DFT results

Compound, Space group, System, Functional, Remark, Result
CH₃CH₂CH₂CH₃ on tetragonal WSi₂(112) with Si termination, -, -, optB88-vdW//rev-vdW-DF2, the same calculation in rev-vdW-DF2 missed its lab check, "surface binding energy of the adsorbate, Eb (negative if bound) -0.49 eV; reaction energy of formation from gaseous CH₄ and gaseous H₂ 1.47 eV"
fluorite-type PtGa2, Fm-3m, "averaged over orientations, single crystal with fully diffuse surfaces", r2SCAN + SOC + a Boltzmann size-effect model, not checked against measurements; its bulk resistivity comes from a calculation that missed its lab check; the phonons aren't converged, resistivity of a 5 nm wide square wire at 295 K 27.9 uOhm cm; resistivity of a 10 nm wide square wire at 295 K 19.5 uOhm cm; resistivity of a 20 nm wide square wire at 295 K 15.4 uOhm cm; resistivity of a 50 nm wide square wire at 295 K 13.0 uOhm cm